- α-PbO2-type TiO2 supercell of 16 formula units with 1 Ti replaced by Sc and another 1 by P, lowest-energy configuration found, zero stress, space group P1: r2SCAN+rVV10 (remark: not checked against measurements; the α-PbO2-type cell's phonons weren't tested) shortest lattice constant 4.541 Å, middle lattice constant 4.863 Å, longest lattice constant 5.563 Å, volume per formula unit 30.71 Å³, largest displacement from an ideal site 0.58 Å